Computed values

Within r2SCAN on HSE06 geometries, the (Ca_Ga–Ca_Ga) defect complex in α-GaN (charge -1, spin 1/2, about Cs symmetry, nucleus: Ca with 5 N at 2.20 to 2.93 Å, part of the defect, 2.29 Å from the atom with the most spin) is found to have a CQ(⁴³Ca) of -3.95 MHz and a Voronoi spin population of the atom of 0.010 electrons.

Within DD-PBE0 on HSE06 geometries, Ca on Al's site next to interstitial Cu in alpha-Al2O3 (R-3c) (charge -1, spin 1/2, about C3 symmetry, nucleus: Ca with 9 O at 2.04 to 2.80 Å, part of the defect, 2.7 Å from the atom with the most spin) (remark: this charge is never the stable one) is found to have a CQ(⁴³Ca) of -8.89 MHz and a Voronoi spin population of the atom of 0.000 electrons.

Al on Y's site next to Ca on Y's site in cubic Y2O3 (Ia-3) (charge 0, spin 1/2, on the Y site with 6 O at a mean 2.28 Å and the Y site with 6 O at a mean 2.28 Å, about C1 symmetry, nucleus: Ca with 6 O at 2.33 to 2.55 Å, part of the defect, 2.37 Å from the atom with the most spin) was studied in PBEsol on HSE06 geometries (remark: a lower, rearranged state exists), where its CQ(⁴³Ca) equals -4.09 MHz and its Voronoi spin population of the atom equals -0.004 electrons.